Computed values

[transition-state theory on r2SCAN+rVV10 (no better than guessing on published processes)] pristine Ru(0001) compared to a-SiO2 with a surface OH density of 4.1 per nm², initial uptake of MoCl5 after the inhibitor acetylacetone (enol) (100 Pa; a full layer wherever it stays), precursor partial pressure 10 Pa (remark: this method missed its lab check on sticking probabilities; first steps on ideal surfaces, not a film's selectivity; one patch of a glass that a learned potential made; the slab has a lower form; this approach missed its lab check on selectivity; uptake on Ru(0001) is rough; uptake on SiO2 may be too low): log10[uptake rate on Ru(0001) / uptake rate on SiO2] at 250 °C = 1.0, log10[uptake rate on Ru(0001) / uptake rate on SiO2] at 400 °C = 1.8, log10[uptake rate on Ru(0001) / uptake rate on SiO2] at 550 °C = 2.2